Simulation summary

We ran the study of a defect (r2SCAN, against HSE06's band edges) on interstitial H in Mg3Zn3Te3Se2S in P3m1 and found that its defect formation energy at mid-gap under the most favorable growth conditions is 1.25 eV. When interstitial H in Mg3AsP in P3m1 is calculated with the study of a defect (r2SCAN+rVV10, against HSE06's band edges), the defect formation energy at mid-gap under the most favorable growth conditions is 1.73 eV. When interstitial H in In2TeS4 in I4/m is calculated with the study of a defect (r2SCAN+rVV10, against HSE06's band edges), the defect formation energy at mid-gap under the most favorable growth conditions is 1.14 eV. We ran the study of a defect (r2SCAN+rVV10, against HSE06's band edges) on interstitial H in Ga3MoTe5 in P312 and found that its defect formation energy at mid-gap under the most favorable growth conditions is 1.55 eV. We ran the study of a defect (r2SCAN+rVV10, against HSE06's band edges) on interstitial H in CuHgAlTe3 in C222_1 and found that its defect formation energy at mid-gap under the most favorable growth conditions is 1.54 eV. When La-site Ca in Li3La4CuO4Te4 in P-42m is calculated with the study of a defect (r2SCAN, against HSE06's band edges), the defect formation energy at mid-gap under the most favorable growth conditions is -0.43 eV. We ran the study of a defect (r2SCAN+rVV10, against HSE06's band edges, with one trapped carrier's self-interaction removed) on Al-site Be in CsMgAlTe3 in C2/c and found that its defect formation energy at mid-gap under the most favorable growth conditions is 0.47 eV. When interstitial H in Au3VTe4 in P-43m is calculated with the study of a defect (r2SCAN+rVV10, against HSE06's band edges), the defect formation energy at mid-gap under the most favorable growth conditions is 1.09 eV.